With r2SCAN+rVV10, we obtain for C14H14CuN4O6 (P-1) a total magnetic moment per atom of 0.03 μB per atom.

With r2SCAN, we obtain for La2Rh4Sb3Ti (P-4m2) a total magnetic moment per atom of 0.18 μB per atom.

With r2SCAN, we obtain for Na3Cu(NO3)(P2O7)·3H2O (P21/m) a total magnetic moment per atom of 0.00 μB per atom.

With r2SCAN, we obtain for AgO4Ru (P-1) a total magnetic moment per atom of 0.00 μB per atom.